Within PBEsol, the point defect S_W⁰ in a sheet of WMoS3Se (supercell of 36 atoms) is found to have a computed energy separation between the highest filled and lowest empty states of 0.422 eV.

Within optPBE-vdW, the (100) surface plane of Cd4ZnSeTe4 (I-4m2, tetragonal) (6.7 Å thick) is found to have an IP of 5.40 eV.

The point defect Ga_Al in Cu7Al (Fm-3m, cubic) (1 in every 4 substituted) was studied in LDA, where its ΔE_sub equals 0.28 eV.

The point defect Rb_Ba in BaMgLaRuO6 (I-4, tetragonal) (1 in every 4 substituted) was studied in r2SCAN (remark: not the ground state), where its total spin magnetic moment of the cell equals 11 μ_B and its highest spin moment of any atom equals 1.587 μ_B.

Mo substituting for Pt in half-Heusler TiPtGe (F-43m) (1 in 8) was studied in r²SCAN+D3(BJ)-ATM, where its total spin magnetic moment of the cell equals 4 μ_B and its highest spin moment of any atom equals 0.755 μ_B.

Within evGW0@r²SCAN, MgAgInTe3 (P1) is found to have a computed band gap of 1.29 eV.

HfTiZr2Co2Si4 (C222, orthorhombic) was studied in SevenNet-l3i5 (machine-learned potential), where its cell volume per atom equals 16.0 Å3/atom.

Within PBEsol, the (100) surface plane of dinickel silicide (P4/nmm, tetragonal) (15.3 Å thick) is found to have a surface energy σ of 2.12 J m⁻².

Within r²SCAN+D3(BJ), S substituting for Br (site 1 of 3) in ZrIBr2 (Amm2) (1 in 16) is found to have an a-axis lattice constant of 6.336 angstrom, a unit-cell edge length b of 12.45 angstrom, a c-axis length of 6.889 angstrom, a mean dopant–neighbour distance over the 2 closest atoms of 2.437 angstrom and a lattice volume change on a per-atom basis of -1.424 %.

Within PBEsol, the point defect Se_Br in Rb2PtBr2I4 (I4/mmm, tetragonal) (1 in every 8 substituted) (remark: doubtful: the cell's symmetry or starting geometry may have kept it from a lower structure) is found to have a computed energy separation between the highest filled and lowest empty states of 0.000 eV and a computed largest eigenvalue gap in the neighborhood of the Fermi level of 0.203 eV.

Within r²SCAN+SOC, the point defect V_Hf⁰ (site 1 of 3) in Hf5In3 (Cmmm, orthorhombic) (supercell of 32 atoms) is found to have a density of states within about 0.4 eV of the Fermi energy of 0.754 states/eV per atom.

The point defect Ca_Rh in Ti2Rh (I4/mmm, tetragonal) (20% Ca doping) was studied in HSE06, where its density of states within about 0.4 eV of the Fermi energy equals 0.441 states/eV per atom.

Within HSE12, the point defect In_i⁰ in Sr9In3O2 (P-3m1, trigonal) (supercell of 28 atoms) is found to have a density of states within about 0.4 eV of the Fermi energy of 0.630 states/eV per atom.

The (001) surface plane of KGa (Pnma, orthorhombic) (12.7 Å thick) was studied in mTASK (remark: doubtful), where its density of states within about 0.2 eV of the Fermi energy equals 0.331 states/eV per atom.

Within r2SCAN, the point defect K_La (site 1 of 2) in C-type lanthana (1 in every 16 substituted) is found to have an a-axis lattice constant of 11.41 angstrom, a mean dopant–neighbour distance over the 6 closest atoms of 2.737 angstrom and a lattice volume change on a per-atom basis of 0.932 %.

Tl2PtCl5Br (I4mm, tetragonal) was studied in MACE-MPA-0 (machine-learned potential), where its cell volume per atom equals 30.2 Å3/atom.

The (100) surface plane of Li3BrI2 (Imm2, orthorhombic) (10.9 Å thick) was studied in optB86b-vdW (remark: doubtful: it includes the strain energy of another functional's geometry), where its surface energy σ equals 0.26 J m⁻².

Within r²SCAN+rVV10, the point defect Cu_V⁰ in VCu5Al2 (Pmmm, orthorhombic) (supercell of 32 atoms) (remark: doubtful) is found to have a total spin magnetic moment of the cell of 1.974 μ_B.

Within PBEsol, the point defect Ag_Pt⁰ in Pt2AgSn4 (R-3m, rhombohedral) (supercell size: 28 atoms, reference: pure elements) is found to have a formation energy of 1.57 eV.

An ultrathin sheet of HfZrS3Se (C2/m, monoclinic) (3 monolayers) was studied in r²SCAN+D3(BJ), where its mean distance to the closest neighbouring atom equals 2.566 angstrom, its vertical height h between the lowest and highest atoms equals 15.01 angstrom and its average spacing between adjacent layers equals 5.981 angstrom.

The point defect Co_Nb⁰ in Nb2Cr3Co (R-3m, rhombohedral) (supercell size: 24 atoms, reference: pure elements) was studied in TM (remark: doubtful: it includes the strain energy of another functional's geometry), where its formation energy equals 0.78 eV.

The (001) surface plane of FePd3Cu (Cmcm, orthorhombic) (7.7 Å thick) was studied in GAM, where its magnetic moment per atom equals 0.84 μB/atom.

The point defect V_La⁰ in LaOH (R-3m, rhombohedral) (supercell size: 24 atoms, reference: pure elements) was studied in PBEsol+D3 (remark: doubtful: it includes the strain energy of another functional's geometry), where its formation energy equals 10.69 eV.

Within EAM (force field), Ti3TaCo8 (P-4m2) is found to have a Voigt–Reuss–Hill shear modulus of 68.76 GPa, a modulus of elasticity (Hill average) of 181.7 GPa, a C11 of 268.3 GPa, a C12 of 106.1 GPa, a C13 of 133.1 GPa and a C33 of 241.0 GPa.

Within PBEsol, the point defect I_Br in a sheet of C3NH5Br (25% I doping) (remark: doubtful: the cell isn't fully relaxed) is found to have a conduction band minimum below the vacuum level of 3.02 eV.

The (11-20) surface plane of Na4CdAs2 (R-3m, rhombohedral) (12.8 Å thick) was studied in PBEsol, where its conduction band minimum below the vacuum level equals 3.33 eV.

Within OFR2, HgMgSe2 (I-42d, tetragonal) is found to have a cell volume per atom of 27.3 Å3/atom.

Within HSE06, the point defect V_Al⁰ in PtPdAl (Pnma, orthorhombic) (supercell size: 24 atoms, reference: pure elements) (remark: doubtful: it includes the strain energy of another functional's geometry) is found to have a formation energy of 3.58 eV.

Within r2SCAN, Ru3Co2Ni2 (R-3m) is found to have a cell volume per atom of 12.3 Å3/atom.

Within SevenNet-0 (machine-learned potential), Sc2Ti2Ni8AlGa3 (Cm, monoclinic) is found to have an enthalpy of formation of -0.59 eV/atom.

The point defect N_O (site 1 of 4) in Zn2Si3O8 (C2/m, monoclinic) (1 in every 24 substituted) was studied in HISS, where its computed energy separation between the highest filled and lowest empty states equals 4.107 eV, its total spin magnetic moment of the cell equals 1 μ_B and its highest spin moment of any atom equals 0.709 μ_B.

The (11-20) surface plane of Rh2Co3Ni (P3m1, trigonal) (6.4 Å thick) was studied in vdW-DF-cx, where its workfunction equals 4.29 eV.